Simulation summary

DFT (PBEsol) run on FeCo2Al8 in Immm, (001) facet, 15.9 Å thick layer (remark: not the ground state) finished: E_vac − E_F = 4.55 eV
mTASK run on HfTiMoCu in P4mm, (110) facet, 9.1 Å thick layer finished: E_vac − E_F = 3.88 eV
optB86b-vdW run on Y3NiAl3Ge2 in P-62m, (10-10) facet, 6.0 Å thick layer finished: E_vac − E_F = 3.50 eV
r2SCAN meta-GGA run on TaRh2 in Cmmm, (010) surface, 6.0 Å film finished: E_vac − E_F = 4.79 eV
DFT (PBEsol) run on MnAu3 in P63/mmc, (0001) surface, 4.7 Å film (remark: not the ground state) finished: E_vac − E_F = 4.96 eV
HSE06 hybrid DFT run on HfMoSi in P-62m, (10-10) facet, 12.1 Å thick layer finished: E_vac − E_F = 4.12 eV
WC run on Sc6PtCu5 in Cmmm, (010) surface, 13.6 Å film finished: E_vac − E_F = 2.85 eV
HSE06 hybrid DFT run on CaZnAsCl, Te replacing Cl in a sheet, 1/8 substitution (remark: doubtful) finished: E_vac − E_F = 5.24 eV
HSE06 hybrid DFT run on ZrAgAl, thin film exposing the (100) face, ≈11 Å thick, Ag → Cu substitution at the outermost Ag sites finished: E_vac − E_F = 3.75 eV
HSE06 hybrid DFT run on Nb2CSi in P63/mmc, (11-20) facet, 6.4 Å thick layer finished: E_vac − E_F = 3.96 eV
DFT (PBEsol) run on La3Pt2NiSn3 in P-62m, (10-10) surface, 19.7 Å film finished: E_vac − E_F = 2.89 eV
DFT (PBEsol) run on BaPdSiGe2 in I4mm, (100) facet, 9.0 Å thick layer finished: E_vac − E_F = 3.72 eV
r2SCAN meta-GGA run on Y6AuSe5 in C2/m, (010) facet, 12.1 Å thick layer finished: E_vac − E_F = 2.68 eV
HSE06 hybrid DFT run on La4N2O, (11-20) film, about 9 Å thick (on the ordered crystal's own axes), with Gd for the outermost La finished: E_vac − E_F = 2.62 eV
vdW-DF2 run on Sc3Pt3CuGe2 in P-62m, (10-10) facet, 22.7 Å thick layer finished: E_vac − E_F = 4.17 eV
HSE06 hybrid DFT run on TiRu2Si, thin film exposing the (110) face, ≈15 Å thick, Si → Pb substitution at the outermost Si sites finished: E_vac − E_F = 4.18 eV